formula & case & functional & remark & segregation energy from its most stable site in bulk Rh (negative if bound) (most stable site) [eV] \\
\hline
N at the Σ7 (321)[-111] symmetric tilt grain boundary in fcc Rh & 1.23 solute atoms per nm² & r²SCAN & this method missed its lab check & -0.95 \\